1. F at the Σ3 (110) twist grain boundary in bcc Mo, one solute atom per 0.84 nm²: r²SCAN (remark: this method missed its lab check) ΔE_seg for the most stable segregation site, bulk Mo substitutional reference (negative = attractive) -0.83 eV